Calculated properties

Task: estimate the PET-OMat-S (machine-learned potential) result for a neutral Ir interstitial (Ir_i) in RhIr3Si4 in Pm, no. 6 (32-atom host supercell, chemical potentials taken from the elemental phases) (remark: doubtful: a label or description may not fit the structure that was computed).
Answer: formation enthalpy 2.7 eV

Task: estimate the HSE06 hybrid DFT result for neutral O at an interstitial site (O_i) in Al2Ag2Ba in P4/nmm, no. 129 (30-atom host supercell, chemical potentials taken from the elemental phases) (remark: doubtful: it includes the strain energy of another functional's geometry).
Answer: formation enthalpy -4.0 eV

Q: What does PET-OMAD-S (machine-learned potential) give for a neutral Pd-on-Zr antisite (Pd_Zr) in Pd2Zr in I4/mmm, no. 139 (supercell size: 27 atoms, chemical potential limit: Pd-rich) (remark: doubtful)?
A: The formation enthalpy is -0.9 eV.

Task: estimate the DFT (PBEsol) result for a neutral In-site vacancy (V_In) (site 2 of 2) in ordered La3In0.75Al0.25 in P4/mmm, no. 123 (32-atom host supercell, chemical potentials taken from the elemental phases).
Answer: formation enthalpy 3.1 eV

Task: estimate the r2SCAN meta-GGA result for a neutral N-site vacancy (V_N) (next to 3 Nb and 3 Ti) in WNbTiN3 in P3m1, no. 156 (24-atom host supercell, chemical potentials taken from the elemental phases).
Answer: formation enthalpy 4.6 eV

Q: What does TM give for a neutral O-site vacancy (V_O) (site 1 of 4) in ordered Hf0.5Ti0.5WO4 in Imm2, no. 44 (36-atom host supercell, chemical potentials taken from the elemental phases) (remark: doubtful: it includes the strain energy of another functional's geometry)?
A: The formation enthalpy is 5.8 eV.

Task: estimate the PET-MAD-S 1.6 (machine-learned potential) result for a neutral Mo-on-Nb antisite (Mo_Nb) in AgPtMo5Nb in Pmm2, no. 25 (32-atom host supercell, chemical potentials taken from the elemental phases).
Answer: formation enthalpy 0.5 eV

Q: What does r2SCAN+D3(BJ) give for a neutral Ga-site vacancy (V_Ga) (site 1 of 3) in Ga3In3Se5Te in P3m1, no. 156 (48-atom host supercell, chemical potentials taken from the elemental phases)?
A: The formation enthalpy is 2.3 eV.